{"formula": "slab model of the orthorhombic Pca21 HfO2 (111) surface (free-standing, 5 cation layers)", "case": "polar axis along c, under -1.5% biaxial strain, clean surfaces", "xc": "one-shot HSE06 on r2SCAN+rVV10 orbitals and geometries", "remark": "not checked against measurements; the k-mesh can miss a band edge", "electron affinity (from the bulk band edge, polarization's positive face) [eV]": 0.77, "electron affinity (from the bulk band edge, polarization's negative face) [eV]": 3.22}
{"formula": "Si nitride Si-N bond cleavage by H2F3⁻ (SiF3-N(SiH3)2 cluster, aqueous phase)", "case": "explicit solvation by 3 further H2O, 1 mol dm⁻³ etchant, by an associative mechanism", "xc": "r2SCAN-D4/SMD//B3LYP-D4", "remark": "this method missed its lab check", "Gibbs energy of the reactant complex relative to the separated reactants (25 °C) [kJ/mol]": 26.0, "Gibbs energy of the first transition state relative to the separated reactants (Si-F forms, 25 °C) [kJ/mol]": 27.8, "Gibbs energy of the first intermediate relative to the separated reactants (adduct, 25 °C) [kJ/mol]": -21.8, "Gibbs energy of the second transition state relative to the separated reactants (Si-F forms and H transfer, 25 °C) [kJ/mol]": 1.1, "Gibbs energy of the second intermediate relative to the separated reactants (adduct, 25 °C) [kJ/mol]": -19.0, "Gibbs energy of the third transition state relative to the separated reactants (3 H transfers, 25 °C) [kJ/mol]": -8.9}
{"formula": "wurtzite CoO(0001) with 5.7 bridging OH per nm² (a model of cobalt's native oxide)", "case": "reaction [C5H7O2]* + Hf(NMe2)4 → NMe2* + [C5H7O2]Hf(NMe2)3* (Hf(NMe2)4 = tetrakis(dimethylamido)hafnium) at a full inhibitor layer of acetylacetone (enol) (bound by Hacac + OH* → C5H7O2* + H2O; 2.8 per nm²), 1.40 nm² cell", "xc": "r2SCAN+rVV10", "remark": "not checked against measurements; a surface atom is drawn up, over an unknown barrier; other bonds change too", "reaction energy (from the separated reactants to the adsorbed products) [eV]": 0.43}
{"formula": "gaseous Mo(CO)4(PMe3)", "case": "name: tetracarbonyl(trimethylphosphine)molybdenum", "xc": "B2GP-PLYP-D3(BJ)//ωB97X-D3(BJ)", "remark": "not checked against measurements", "vertical ionization energy [eV]": 7.70, "adiabatic ionization energy [eV]": 7.46, "vertical electron affinity [eV]": 1.22, "adiabatic electron affinity [eV]": 1.41, "anion vertical detachment energy [eV]": 1.66}